Calculated properties

| compound | space group | system | theory | quadrupole coupling eQVzz/h of ²⁷Al [MHz] | field-gradient asymmetry η | net spin on the atom (in its Voronoi cell) [electrons] | net s spin on the atom (in its PAW sphere) [electrons] | net p spin on the atom (in its PAW sphere) [electrons] | net d spin on the atom (in its PAW sphere) [electrons] |
|---|---|---|---|---|---|---|---|---|---|
| α-Al2O3 | R-3c | C on Al's site next to Y on Al's site, charge +2, spin 1/2, about C1 symmetry, nucleus: Al with 6 O at 1.81 to 2.01 Å, 2.01 Å from the atom with the most spin | HSE06 | -7.96 | 0.52 | -0.005 | -0.001 | -0.003 | -0.001 |